DFT results

When an O atom (neighbours Ga at 1.84 Å (which has 4 O), Ga at 1.86 Å (4 O), In at 2.13 Å (5 O); 2.41 Å from the defect) at an O vacancy (charge +2; the missing O was bonded to 2 In and 1 Ga; nearest metals Ga at 2.1 Å, In at 2.2 Å, In at 2.3 Å, In at 3.1 Å and Zn at 3.4 Å) in In-Ga-Zn oxide (amorphous, 3:1:1 metal atomic ratio) is calculated with r2SCAN with a full core hole (remark: such values missed their lab check; a learned potential made the glass), the O K-edge XANES onset shift (same atom, with defect minus without) is 0.35 eV and the change in oxygen K-edge X-ray absorption centroid energy from that of the same atom without the defect is -0.08 eV. We ran DFT (r2SCAN) on one additional O atom incorporated in an amorphous W₅₀Si₂₀N₃₀ matrix (in one cell, at the highest saddle of the easiest endless path, with nearby atoms W 1.90, W 2.00, W 2.08 Å away, without zero-point energy) (remark: not checked against measurements; an unconverged hop may be higher; for H in metallic glasses such barriers are mostly above the measured ones; a learned potential made the glass) and found that its Ea per atom for permeation from triplet O₂(g) is -1.16 eV and its activation barrier for diffusion is 2.39 eV. When the second intermediate (Int2) for HF₂⁻ attack on Si(OH)₃-Ge(GeH₃)₃ (a cluster representing SiGe) leading to Si–Ge bond rupture in water (3 further explicit waters, etchant at 1 mol/L, associative path; at this point: with the bond broken and a new group on the center) is calculated with ωB97M-V/SMD//B3LYP-D4, the central Si atomic charge (IAO) is 1.99 e, the IAO atomic charge on the departing Ge atom is -0.42 e and the Si–F Wiberg index for the newly created bond is 0.61. We ran PBEsol on r2SCAN+rVV10 geometries on a slab of Pca2_1 Hf₀.₅Zr₀.₅O₂(111) in contact on both sides with the (111) surface of short-circuited iridium electrodes (6 cation planes thick, ordered alloy, fcc Ir strained to fit the film, abrupt single-domain model, polarization counted from cubic fluorite, with 1/2 N added for each outermost cation at its top interface) (remark: not checked against measurements) and found that its shift in the average of the top and bottom electron barriers on switching the polarization from down to up is -0.32 eV and its energy difference between the two polarisation directions (upward minus downward) is -0.12 J m-2.